SiS<sub>2</sub> in P6<sub>3</sub>/mmc, No. 194 was studied in PBE+D3(BJ), where its DOS within ~0.2 eV of E<sub>F</sub> equals 0.135 states/eV per atom and its structural energy difference relative to the Ibam form equals 484.3 meV per atom. InB2Sb2As in P3m1 (at 6 GPa) was studied in DFT-PBEsol, where its DOS within ~0.2 eV of E<sub>F</sub> equals 0.141 states/eV per atom. Within DFT-PBEsol, AgCuNiSn in R3m, No. 160 (at p = 5 GPa) is found to have a DOS within ~0.2 eV of E<sub>F</sub> of 0.402 states/eV per atom. PtPdGeSi in Pmc21 was studied in WC, where its DOS within ~0.2 eV of E<sub>F</sub> equals 0.257 states/eV per atom.